formula; space group; system; theory; result; measured
Ca6Sn2NF; Fm-3m; -; PBEsol; maximum zone-centre phonon frequency ω_max of the modelled cell 426.6 1/cm; -
ScZrMn4; F-43m; -; LDA; "near-Fermi-level density of states (DOS, window half-width ≈ 0.2 eV) 1.398 states/eV per atom; spin polarization around the Fermi energy 27.66 %; maximum spin magnetic moment on a single atom 0.381 Bohr magnetons"; -
Cu2O; Pn-3m; +3% uniaxial strain along [110]; B3LYP; calculated minimum vertical band gap 2.474 eV; unstrained Cu2O (Pn-3m): band gap = 2.17 eV (0 K, direct)
ZrTaV4; F-43m; -; PET-OMat-S (machine-learned potential); atomic volume 15.8 Å3/atom; -
CaZn2As2; P-3m1; under biaxial strain of -2% in the (0001) plane; r2SCAN; directionally averaged hole effective mass (harmonic mean) 0.187 m_0; -
Y2PdGa; P4/mmm; -; v2-sregTM; "near-Fermi-level density of states (DOS, window half-width ≈ 0.2 eV) 0.568 states/eV per atom; Fermi velocity averaged over the Fermi surface 4.212 10⁵ m/s"; -
Sr2ZnCd3Sn2Si2; C2; -; PBEsol; atomic volume 23.8 Å3/atom; -
TaNb4; P-1; -; PBEsol; "lattice parameter along the a axis 2.839 angstrom; b lattice parameter 4.610 angstrom; cell length c 7.172 angstrom; mass density 10.45 g/cm³; mean NN distance 2.808 angstrom; mean separation ⟨d⟩ between tantalum and its 8 closest neighbors 2.841 angstrom"; -